crystal & case & functional & remark & result \\
\hline
TiF4 adsorbed on Al-terminated Al3Ti(110) precovered with 17.1 Al per nm² & 1.4 nm² cell & RPBE//rev-vdW-DF2 & the same calculation in rev-vdW-DF2 missed its lab check on clean surfaces & adsorption energy (negative if bound) 0.07 eV \\
HI adsorbed on C2H5-precovered Ru(0001) with 5.9 C2H5 per nm² & 1.02 nm² cell & RPBE//rev-vdW-DF2 & the same calculation in rev-vdW-DF2 missed its lab check on clean surfaces; an adsorbed state may be short-lived; it binds differently on the clean surface & change in adsorption energy from the clean surface (positive if weaker) 0.26 eV \\
Ge–Si bond oxidation by aqueous H2O2/HF in the Ge(SiH3)3-SiH3 cluster model of SiGe & 3 further explicit waters, etchant at 1 mol/L, its parts already together, multistep oxidation & ωB97M-V/C-PCM//B3LYP-D4 & this method missed its lab check; ωB97M-V's barriers for Ge and SiGe are far above those from measured etch rates & Gibbs energy barrier at 25 °C (largest rise from the reactants or any minimum reached first) 131.6 kJ/mol; log10 of the Eyring rate per bond in s⁻¹ (25 °C, 1 mol/L of preassociated etchant) -10.3 \\
bixbyite diindium trioxide & Se(O) defect, net spin 1 μB at charge +5 and 0 μB at charge +4 & DD-r²SCAN & it has rearranged away from the named sites; one charge is never the lowest (negative U); an unsure charge correction; the host itself traps this carrier about as well & transition level above valence band (+5/+4) 0.57 eV; transition level below conduction band (+5/+4) 2.95 eV \\